First-principles data

BaSrInGa (space group Amm2, #38) | r²SCAN | bulk modulus: 26 GPa